{"compound": "amorphous Si46N32C26H28 (SiCN:H, [H] = 21 at.%)", "system": "reaction Si-N + HF → Si-F + H-N of one molecule with one Si-N bond, a single 1.79 Å bond taken as typical, Si under attack has 3 Si–N and 1 Si–C bonds, leaving N bridges 3 Si with angles of 116° and 120° to the attacked bond", "method": "transition-state theory on r2SCAN+rVV10", "remark": "not checked against measurements; the glass is a bond-switching model; the attacked bond doesn't fully break; a higher saddle may lie on the way; no tunnelling or back reaction", "pre-exponential factor including the ZPE term at 25 °C (log10 of the value in s⁻¹)": 12.2, "pre-exponential factor including the ZPE term at 400 °C (log10 of the value in s⁻¹)": 12.3, "pre-exponential factor including the ZPE term at 900 °C (log10 of the value in s⁻¹)": 12.3}
{"compound": "amorphous In-Ga-Zn oxide (In:Ga:Zn = 4:2:3)", "system": "O atom (bonded to 3 In; 3.50 Å from the defect) at an O vacancy holding one H (charge +1; as H on metal; the missing O was bonded to 1 In, 1 Ga and 2 Zn; nearest metals Zn at 1.8 Å, Zn at 2.1 Å, In at 2.5 Å, Ga at 2.9 Å and Zn at 3.4 Å)", "method": "DFT (r2SCAN)", "remark": "not checked against measurements; a learned potential made the glass; without the cell's charged background, about 0.2 eV higher per unit of positive charge; with the core hole its sign may differ", "initial-state ΔBE(O 1s) vs. the O mean in the defect-free film [eV]": 0.22, "defect-induced initial-state shift in the O 1s binding energy of the same atom [eV]": -0.03}
{"compound": "gas-phase reaction Nb(CH3O)5 → NbH(CH3O)4 + HCHO", "method": "rev-vdW-DF2//PBE0-D3(BJ)", "remark": "not checked against measurements", "molar enthalpy of reaction at 298 K [kJ mol⁻¹]": 201.0}
{"compound": "CH2C(C)CH* → CH2CC* + CH* on Si-terminated tetragonal MoSi2(112)", "method": "rev-vdW-DF2", "remark": "this method missed its lab check; the surface itself rearranges", "activation barrier relative to the adsorbed reactant [eV]": 2.11}
{"compound": "hexagonal La7Pt3", "space_group": "P63mc", "system": "r²SCAN geometry", "method": "LAK + Boltzmann transport with a constant relaxation time", "remark": "the same calculation in r2SCAN missed its lab check on Hall coefficients for a constant mean free path; the mean Hall coefficient's sign depends on the scattering that is assumed", "ordinary Hall coefficient for B ∥ a and ωcτ ≪ 1 at 295 K (RH < 0 for electrons) [×10⁻¹⁰ m³/C]": 10.2, "ordinary weak-field Hall coefficient at 295 K with the field along the c axis (negative for electron-like carriers) [×10⁻¹⁰ m³/C]": -6.79, "direction-averaged initial slope dρ_H/dB of the ordinary Hall resistivity at 295 K (negative if electron-like) [×10⁻¹⁰ m³/C]": 4.56}
{"compound": "aqueous conversion of [RuO(HO2)2(O2)(H2O)] (trigonal bipyramidal, triplet, ligand bound by 3 O, protonated at O ×2) to [RuO(HO2)2(O2)(H2O)2] (octahedral, triplet, ligand bound by 3 O, protonated at O ×2)", "system": "balanced by liquid water; ligand, in any protonation state: peroxide", "method": "ωB97M-V/SMD//B3LYP-D4 with 12 explicit outer waters and a learned potential's vibrations", "remark": "not checked against measurements; unsure by about 10 kJ/mol; a ligand is largely a radical, so the oxidation state is only formal; a structure keeps a stray imaginary mode", "standard free energy change ΔG° at 25 °C [kJ mol⁻¹]": 61.0}
{"compound": "clean Ru(0001) surface", "system": "reaction Hf(MeCp)2Me(OMe) → Hf(MeCp)2(OMe)* + Me* (Hf(MeCp)2Me(OMe) = methoxo(methyl)bis(methylcyclopentadienyl)hafnium) at a full inhibitor layer of butanal (bound by butanal → C4H7O* + ½ H2; 3.8 per nm²), supercell area of 1.57 nm²", "method": "r2SCAN+rVV10", "remark": "not checked against measurements; a product has no bond to the surface, and might desorb", "energy of the adsorbed products relative to the separated reactants [eV]": 0.01}
{"compound": "methylated amorphous SiO2 (a model of SiOCH), with 2.8 Si-CH3 and 1.4 OH per nm²", "system": "(tert-butylimido)tris(dimethylamido)tantalum adsorbed, 1.45 nm² cell, gas at 10 Pa", "method": "transition-state theory on rev-vdW-DF2//r2SCAN+rVV10", "remark": "not checked against measurements; one patch of a glass that a learned potential made; the slab may have a lower form", "lg θeq for molecular adsorption at 250 °C, with no reactions considered": -10.7}